First-principles data

Q: What does DD-PBE0 on HSE06 geometries give for zirconium-site vanadium in monoclinic ZrO2 (charge -2, spin 3/2, about C1 symmetry, nucleus: O with 2 Zr at 2.00 to 2.03 Å and 1 V at 2.09 Å, 2.09 Å from the atom with the most spin)?
A: The isotropic ¹⁷O hyperfine coupling a is 1.60 MHz, the axial ¹⁷O hyperfine coupling b (A∥ = a + 2b) is 0.52 MHz, the quadrupole coupling eQVzz/h of ¹⁷O is -0.53 MHz and the net spin on the atom (in its Voronoi cell) is 0.033 electrons.